- Ge7SSe3Te3 in Cm: PET-OMat-S (machine-learned potential) lowest optical phonon at the zone centre (negative if imaginary) -96.87 cm⁻¹
- PbHgS2 in P-4m2: PET-OMat-S (machine-learned potential) lowest optical phonon at the zone centre (negative if imaginary) 25.54 cm⁻¹
- ScRuGe2 in Fm-3m: PBE lowest optical phonon at the zone centre (negative if imaginary) 87.19 cm⁻¹
- TaMoS2Se2 in P-6m2, -1.2% biaxial strain in the (0001) plane: PBE+D3(BJ) lowest optical phonon at the zone centre (negative if imaginary) 26.21 cm⁻¹
- ordered Hf0.25Zr0.75O2 in P-42m, -3% biaxial strain in the (110) plane: PBEsol lowest optical phonon at the zone centre (negative if imaginary) -104.0 cm⁻¹, mean electronic relative permittivity 5.545, long-wavelength refractive index (mean over directions) 2.355
- α-MgCl2 in R-3m, at 1 GPa: BLYP+D3(BJ) lowest optical phonon at the zone centre (negative if imaginary) 171.4 cm⁻¹
- Sb2AlAs3 in P3m1: LDA lowest optical phonon at the zone centre (negative if imaginary) -27.62 cm⁻¹
- Ga2AlAs3 in P3m1, +1.6% biaxial strain in the (0001) plane: PBEsol lowest optical phonon at the zone centre (negative if imaginary) 54.48 cm⁻¹
- L12 ScIn3: PET-OMat-S (machine-learned potential) lowest optical phonon at the zone centre (negative if imaginary) 83.23 cm⁻¹
- Be3Mn in Pm-3m: PBEsol lowest optical phonon at the zone centre (negative if imaginary) 478.4 cm⁻¹
- Sr2NbHfO6 in P4/mmm: MACE-MPA-0 (machine-learned potential) lowest optical phonon at the zone centre (negative if imaginary) -44.14 cm⁻¹
- Mg2ZrTiO6 in P4/mmm: r2SCAN+rVV10 lowest optical phonon at the zone centre (negative if imaginary) -314.5 cm⁻¹
- Li2Au3H6 in C2/m: SevenNet-l3i5 (machine-learned potential) lowest optical phonon at the zone centre (negative if imaginary) -194.8 cm⁻¹
- SrPbF4 in R-3m: PBE lowest optical phonon at the zone centre (negative if imaginary) 60.92 cm⁻¹
- Mg2AgZn in Fm-3m, at 8 GPa: PET-OMAD-S (machine-learned potential) lowest optical phonon at the zone centre (negative if imaginary) 118.5 cm⁻¹
- Ga4Al3As7 in R3m, R3m order with 14% unlike pairs: PET-MAD-S 1.6+D3(BJ) (machine-learned potential) lowest optical phonon at the zone centre (negative if imaginary) 36.05 cm⁻¹